First-principles data

Calculations on an In atom (bonded to 5 O; 3.04 Å from the defect) at interstitial H (charge -1; as a hydroxyl; nearest metals Ga at 2.3 Å, In at 2.4 Å, Ga at 2.4 Å, Ga at 2.6 Å and In at 3.0 Å) in InGaZnO₄ in the amorphous phase with HSE06 on r²SCAN geometries (remark: such values missed their lab check, which had only other elements; a learned potential made the glass; metals trap two of the electrons, and in HSE06 such forms are almost never as stable as charge +1; includes a lasting rearrangement of the glass) yield a quadrupole coupling C_Q of ¹¹⁵In of -184 MHz.